Calculated properties

r2SCAN gives tin-119 Mössbauer spectra of Ca₂In₅Sn (Pbam) an isomer shift at Sn nuclei (CaSnO₃ or SnO₂ standard) of 2.41 mm/s, a Mössbauer quadrupole splitting of tin of -1.41 mm/s, a Vzz(Sn) of 16.9 ×10²¹ V/m² and an asymmetry parameter η of the Sn EFG tensor of 0.12.
r2SCAN gives Y₂ZrNbN₄ (P2/m) a mean atoms-in-molecules (AIM) basin volume for Y of 12.6 Å3, a mean atoms-in-molecules (AIM) basin volume for Zr of 11.3 Å3, a mean atoms-in-molecules (AIM) basin volume for Nb of 12.1 Å3 and a mean atoms-in-molecules (AIM) basin volume for N of 13.3 Å3.
r2SCAN predicts that La₈Pd₄O₂₁ (P6₃cm) has a volume of 13.9 A^3/atom.
r2SCAN+rVV10 shifted to the HSE06 gap gives PbMo2O5(SeO3)2 (P-1) an E_onset (direct absorption, α = 1/μm) of 3.46 eV, a calculated absorption onset energy minus bandgap of 0.19 eV, an E_onset (direct absorption, α = 10/μm) of 4.33 eV, a direct absorption coefficient at 589 nm of 0.00 per μm and a limiting efficiency of a 0.5-micrometre-thick solar cell based on the direct absorption spectrum of 1.3 %.
r2SCAN predicts that TlRe₆Se₈Cl₃ (P1̄) has an electron effective mass at 11° from the normal to the bc plane of 4.1 mₑ, a me* (8° from [001]) of 7.5 mₑ and a conduction-band effective mass 2° off the ac-plane normal of 45 mₑ.
r2SCAN gives HfAg₄Zn₅ (P4/mmm) an occupation n_5d per Hf atom of 3.6, an occupied Hf 5d band centre relative to EF of -1.82 eV, an occupation n_4d per Ag atom of 9.9, an occupied Ag 4d band centre relative to EF of -5.36 eV, an occupation n_3d per Zn atom of 10 and an occupied Zn 3d band centre relative to EF of -7.68 eV.
r2SCAN+rVV10 predicts that CsBi₂Br₇ (P1̄) has a volume of 35.8 A^3/atom.
r2SCAN predicts that Ca₁₂Cu₆In (Im3̄) has a volume of 28.6 A^3/atom.
r2SCAN predicts that Sc₃Rh₃Ge₂Si (P6̄2m) has a volume of 16.1 A^3/atom.
r2SCAN gives Ba₂SnOF₆ (Cc) a volume of 16.0 A^3/atom.
r2SCAN shifted to the HSE06 gap predicts that Tl₂CuCdF₆ (I4/mmm) has a static index of refraction (electronic only) of 1.72, an ion-clamped dielectric constant of 2.96, a refractive index at 589 nm of 1.74, a Δn(λ → ∞) of 0.036, a 589 nm birefringence of 0.039 and a V-number of 46.
r2SCAN gives Ho3AuO6 (P-1) (remark: 4f levels left out) a calculated smallest direct gap of 2.42 eV, a calculated Eg^SOC of 2.26 eV and a calculated lowest direct bandgap including spin-orbit interaction of 2.42 eV.